Calculated properties

GaCl2 (space group Pnna) was studied in r2SCAN+rVV10 (remark: without LO-TO splitting), where its highest-frequency Γ mode without LO–TO splitting equals 381 cm⁻¹.
lanthanum tantalum oxynitride (LaTaON$_{2}$) (space group P2$_{1}$/c) was studied in DFT-HSE06, where its high-frequency dielectric constant ε$_{∞}$ equals 7.97, its n equals 2.82, its birefringence Δn equals 0.338, its normal-incidence reflectivity from ε$_{∞}$ equals 0.227 and its α$_{e}$ equals 11.0 Å³ per formula unit.
NiHfF6 (space group R-3) was studied in r2SCAN+U, where its total magnetic moment per atom equals 0.00 μB/atom.
Within DFT-r2SCAN, Ag3BiS3 (space group R3c) (remark: signs depend on the cell's orientation) is found to have a piezoelectric modulus d$_{15}$ of -24.4 pC/N, a piezoelectric modulus d$_{22}$ of -15.4 pC/N, a piezoelectric modulus d$_{31}$ of 10.2 pC/N and a piezoelectric modulus d$_{33}$ of -43.1 pC/N.